First-principles data

[PBEsol on r2SCAN geometries] clean Si(100) surface with the p(2×2) buckled-dimer reconstruction, one impact of a neutral 35 eV Ar atom, incident along the normal, aimed at a point 0.1 Å from the middle of the widest gap between the top atoms, on a line that passes 2.00 Å from Si 1.4 Å below the top and 0.10 Å from Si 2.7 Å below the top, slab at 0 K, at the moment of the greatest force on the projectile (remark: not checked against measurements; one trajectory, not a mean): potential energy (relative to the slab at rest and the projectile far away) = 16.87 eV
[r2SCAN+rVV10 on r2SCAN geometries] fluorinated monoclinic HfO2(-111), with 18.3 F per nm², after 4.6 exchanges per nm² of O for 2 F, one impact of a neutral 50 eV Ar atom, incident along the normal, aimed at a point 0.1 Å from the highest Hf atom, on a line that passes 1.35 Å from F 1.2 Å above the top and 1.67 Å from F 1.0 Å above the top, slab at 0 K, at the moment of the greatest force on the projectile (remark: not checked against measurements; one trajectory, not a mean): potential energy (relative to the slab at rest and the projectile far away) = 33.87 eV